DFT results

Si3N4 film on the Si(001) substrate, Si atom (bonded to 3 Si at 2.37 to 2.43 Å; 3.6 Å from the defect's centre; 9.3 Å into the Si from the other interface) at a Si vacancy (charge -2; 9.3 Å into the Si from the interface) in a stack by HSE06 ΔSCF (remark: atoms' shifts narrowly missed their lab check; one small model of the interface; the frozen core made Si's shifts 12% too large in test molecules; not converged with the cell's size) → Si 2p binding energy shift with respect to the same atom without the defect -1.09 eV
amorphous SiO2 between Mo(110) electrodes with 1.8 more O per nm², Si atom (bonded to 4 O at 1.57 to 1.67 Å; 3.0 Å from the defect's centre; 4.5 Å into the amorphous SiO2 from the electrode's outer plane) at Mg on Si's site (3.2 Å into the amorphous SiO2 from the electrode's outer plane) in a stack by PBEsol ΔSCF on r2SCAN geometries (remark: atoms' shifts narrowly missed their lab check; one small model of the interface; the stack has a lower, rebuilt form; includes a wider rearrangement of the stack; the frozen core made Si's shifts 12% too large in test molecules) → Si 2p binding energy shift with respect to the same atom without the defect -0.48 eV, contribution of initial-state effects to the silicon 2p XPS shift compared with the same atom without the defect -0.74 eV, screening part of the defect-induced Si 2p core-level shift (same atom, with vs. without the defect) 0.26 eV